Calculated properties

Calculations on GeCl4 adsorbed on Ge(100)-2×1:H, with a single H on every dimer atom (A = 1.28 nm² per cell) with transition-state theory on HSE06-D3(BJ)//r2SCAN+rVV10 (remark: not checked against measurements) yield a log10 of the rate coefficient for molecular desorption in s⁻¹ at 150 °C of 10.7, a log10 of the rate coefficient for molecular desorption in s⁻¹ at 250 °C of 11.7, a log10 of the rate coefficient for molecular desorption in s⁻¹ at 350 °C of 12.3 and a log10 of the rate coefficient for molecular desorption in s⁻¹ at 450 °C of 12.8.

Calculations on butanethiol adsorbed on OCH3-functionalized α-cristobalite SiO2(101) (4.9 groups nm⁻²) (A = 1.63 nm² per cell) with transition-state theory on r2SCAN+rVV10 (remark: not checked against measurements) yield a log10 of the rate coefficient for molecular desorption in s⁻¹ at 150 °C of 12.3.

With transition-state theory on r2SCAN+rVV10, we obtain for (cyclopentadienyl)tris(dimethylamido)hafnium adsorbed on a full inhibitor layer of acetylacetone (enol) (bound by Hacac + OH* → C5H7O2* + H2O; 3.3 per nm²), less one molecule per cell, on amorphous HfO2 film surface with an areal OH density of 6.7/nm² (A = 1.19 nm² per cell) (remark: not checked against measurements; one patch of a glass that a learned potential made; with estimated vibrations) a log10 of the rate coefficient for molecular desorption in s⁻¹ at 150 °C of 11.6.

Calculations on tricarbonyl(1,3-cyclohexadiene)ruthenium adsorbed on a full inhibitor layer of acetylacetone (enol) (bound by Hacac + NH2* → C5H7O2* + NH3; 3.4 per nm²) on amorphous Si3N4 film surface with NH2 and NH site densities of 4.3 and 4.3 nm⁻², respectively (A = 1.16 nm² per cell) with transition-state theory on optB88-vdW//r2SCAN+rVV10 (remark: not checked against measurements; one patch of a glass that a learned potential made; the slab has a lower form; with estimated vibrations) yield a log10 of the rate coefficient for molecular desorption in s⁻¹ at 150 °C of 10.0, a log10 of the rate coefficient for molecular desorption in s⁻¹ at 250 °C of 11.5 and a log10 of the rate coefficient for molecular desorption in s⁻¹ at 350 °C of 12.6.